Calculated properties

According to r²SCAN+D3(BJ), C12H12Cl4AuN2 (space group P-1) (at 1 GPa) has a density of states within about 0.4 eV of the Fermi energy of 0.112 states/eV per atom. According to r²SCAN, C4N5S3 (space group P-1) (biaxial ε∥ = +2%, (100) plane) has a density of states within about 0.4 eV of the Fermi energy of 0.179 states/eV per atom. At the GGA-PBEsol level, Ta2Nb2MoP5 (space group P-6m2) (-1.5% axial strain in the [11-20] direction) shows a density of states within about 0.4 eV of the Fermi energy of 0.296 states/eV per atom, a strain energy Es of 2.831 meV per atom and a tension-positive uniaxial stress of -3.814 GPa. According to DFT-LDA, Nb2V2Si4As3P (space group I4mm) has a density of states within about 0.4 eV of the Fermi energy of 0.294 states/eV per atom. According to r²SCAN, BaMoW2Se3 (space group P21/m) has a density of states within about 0.4 eV of the Fermi energy of 0.388 states/eV per atom. According to rVV10, PuB6 (space group P4/mmm) has a density of states within about 0.4 eV of the Fermi energy of 0.530 states/eV per atom and a maximum local spin moment of 5.210 μB. At the r²SCAN level, Sc2Pt8P (space group P4/mmm) shows a density of states within about 0.4 eV of the Fermi energy of 0.370 states/eV per atom. According to TM, Ag5SbO4Se (space group P4/nmm) has a density of states within about 0.4 eV of the Fermi energy of 0.115 states/eV per atom.